* Y5Ga3 (space group C2/m), neutral Y vacancy (site 4 of 4), 32-atom cell, Y-rich: BEEF-vdW (remark: doubtful: it includes the strain energy of another functional's geometry) defect formation enthalpy ΔH_f 2.59 eV
* Au5Cu3Sn8 (space group P3m1, No. 156), neutral gold self-interstitial (Au_i), 48-atom simulation cell, with respect to the elemental phases: r2SCAN meta-GGA defect formation enthalpy ΔH_f 0.36 eV
* ErTl(110) slab (space group Pm-3m, No. 221), film thickness 5.3 Å: GGA-PBEsol average nearest-neighbor distance ⟨d_NN⟩ 3.261 Å, slab thickness between the outermost nuclei 2.814 Å, minimum nearest-neighbour distance 3.261 Å
* NdSc3O8 (space group Cm, No. 8): SevenNet-0 (machine-learned potential) volume per atom 11.9 Å³/atom
* MgYAl4, (100)-cut slab, film thickness ca. 9 Å, Miller–Bravais indices {11-20} in the hexagonal parent, Cd substitution at the outermost Mg positions: GGA-PBEsol computed energy gap 0.00 eV
* Cd2MnNbO6 (space group C2): r2SCAN meta-GGA (remark: not the ground state) K_0 160 GPa
* Cs6Li9S2Br13 (space group P1, No. 1), middle pair: MS0 (remark: doubtful: it includes the strain energy of another functional's geometry) pair interaction energy (negative = attractive) -1.486 eV
* CoPtGe2 (space group P21/m, No. 11), ruthenium atom occupying a cobalt lattice site (RuCo), 1 out of 8: HSE06 hybrid DFT near-Fermi-level density of states (DOS, window half-width ≈ 0.4 eV) 0.149 states/eV per atom
* IrZn2Ge, (0001)-cut slab, ~8 Å thick, indexed on the ordered crystal's axes, outermost Zn replaced by Hg: HSE06 hybrid DFT electron work function 5.13 eV
* AuCu8 (space group I4/mmm, No. 139): r2SCAN meta-GGA ΔE_f -0.01 eV per atom
* Pt3SSe2Te3 (space group Cm), neutral Se-on-Te antisite (site 1 of 3), 27-atom cell: optB86b-vdW near-Fermi-level density of states (DOS, window half-width ≈ 0.4 eV) 0.317 states/eV per atom
* Ag2FeSnSeS3 (space group Pmn21, No. 31): r2SCAN meta-GGA (remark: not the ground state) maximum atom-resolved spin moment 3.329 μB
* MgMnHfSe4 (space group Imma, No. 74), neutral manganese-site vacancy (VMn), supercell size: 28 atoms: GGA-PBEsol mean radial displacement of the defect's first coordination shell (positive outward) 0.102 Å, largest displacement magnitude among host-lattice atoms 0.325 Å
* CaYIr4 (space group F-43m), neutral H interstitial, 24-atom cell, from the pure elements: r2SCAN meta-GGA defect formation enthalpy ΔH_f 0.24 eV
* Ba2MgAu6Si(11-20) slab (space group R-3m, No. 166), film thickness 13.5 Å: SG4 (remark: doubtful: it includes the strain energy of another functional's geometry) E_surf 0.74 J m⁻²
* CaCdI4 (space group C2/m), Se substituting for I (next to 1 Ca and 2 Cd), 1 in 24: rVV10 total spin magnetic moment of the cell 1 μB, maximum atom-resolved spin moment 0.466 μB